Computed values

| crystal | space group | system | method | remark | ionisation energy [eV] | observed |
|---|---|---|---|---|---|---|
| HfSn$_{2}$S$_{4}$Se$_{2}$ | - | 2D sheet | vdW-DF-cx | doubtful | 6.47 | - |
| cubic BaCl$_{2}$(111) slab | - | 12.5 Å thick film | LDA | - | 7.29 | - |
| MoSe2 | P21/m | sheet, 2 layers | r²SCAN+D3(BJ) | - | 5.36 | - |
| ordered GeS$_{0.75}$Se$_{1.25}$(100) slab | C2, #5 | 5.1 Å thick film | PBEsol | - | 5.62 | - |
| Li$_{2}$TaNbO$_{6}$(010) slab | Amm2, #38 | 13.1 Å thick film | PBE | - | 7.48 | - |
| MoSSe | Pnma, #62 | 2D sheet, 2-layer | HSE06@PBE | - | 5.41 | - |
| Ga2TeS | R3m | sheet, 1 layer | rev-vdW-DF2 | doubtful | 5.66 | - |
| wurtzite GaN | P63mc | (10-10) surface, 8.3 Å film | PBEsol | - | 5.75 | GaN (P63mc): ionisation energy 7.5 eV (p-type; sum of electron affinity and band gap) |
| AlGa$_{5}$Se$_{6}$ | - | neutral Se-on-Ga antisite (Se$_{\mathrm{Ga}}$) (site 3 of 3) in a sheet, supercell size: 36 atoms | vdW-DF-cx | doubtful | 5.21 | - |
| Hf3SnSe2S6 | - | neutral S vacancy (next to 2 Hf and 1 Sn) in a sheet, 36-atom cell | PBEsol | - | 5.85 | - |
| Ga$_{2}$AlAs$_{2}$Sb(010) slab | Cm, #8 | 6.3 Å thick film | HSE06@PBE | - | 5.30 | - |
| MgCO3 | Pnma | (110) surface, 7.0 Å film | PBE | - | 6.45 | - |
| ordered Sn$_{0.5}$Ge$_{0.5}$S | - | 2D sheet | PBE0@PBE | - | 5.38 | - |
| CrSiTe$_{3}$ | R-3, #148 | 2D sheet, layer number N = 1 | r²SCAN+rVV10 | - | 5.17 | - |
| In2TeS | - | sheet | HSE06@PBE | doubtful | 6.00 | - |
| BiSbSe3 | R3m | sheet, 3 layers | LDA | doubtful | 5.54 | - |